{"formula": "LaMnF7", "sg": "No. 14", "xc": "r2SCAN+U", "elastic constant C44 [GPa]": 49.4, "elastic constant C55 [GPa]": 36.9, "elastic constant C66 [GPa]": 31.1, "elastic constant C15 [GPa]": 17.5, "elastic constant C25 [GPa]": -12.4, "elastic constant C35 [GPa]": 7.5}
{"formula": "HfZr2Ni2", "sg": "P4/mbm", "xc": "DFT-r2SCAN", "colour parameter L*": 80, "redness (a*)": -1, "CIELAB yellow-blue coordinate b*": 6, "CIELAB chroma": 6}
{"formula": "LiCe2CuO2Te2", "sg": "P-4m2", "xc": "DFT-r2SCAN", "electron band mass [m₀]": 5.20}
{"formula": "LaScPt2Sn2", "sg": "No. 164", "xc": "DFT-r2SCAN", "DOS at EF [per eV per atom]": 0.31}
{"formula": "Sr4Fe3MoO12", "sg": "P4/mmm", "xc": "r2SCAN+U", "mass density [g/cm³]": 5.55}
{"formula": "C20H20AsF6O4S12", "sg": "P-1", "xc": "r2SCAN+rVV10", "formation energy per atom [eV per atom]": -0.3}
{"formula": "CoGaSn", "sg": "No. 12", "xc": "DFT-r2SCAN", "elastic constant C11 [GPa]": 236, "elastic constant C12 [GPa]": 72.7, "elastic constant C13 [GPa]": 66.6, "elastic constant C22 [GPa]": 130, "elastic constant C23 [GPa]": 72.0, "elastic constant C33 [GPa]": 144}
{"formula": "Ti4CoNiAs2", "sg": "No. 6", "xc": "DFT-r2SCAN", "unscreened plasma frequency [eV]": 2.36, "√⟨v_F²⟩ [×10⁵ m/s]": 2.32, "λ × ρ0 [×10⁻¹⁶ Ω m²]": 22.5, "lowest Drude plasma frequency [eV]": 2.02, "ħω_p (max) [eV]": 2.60, "ρ0λ along the best axis [×10⁻¹⁶ Ω m²]": 18.8}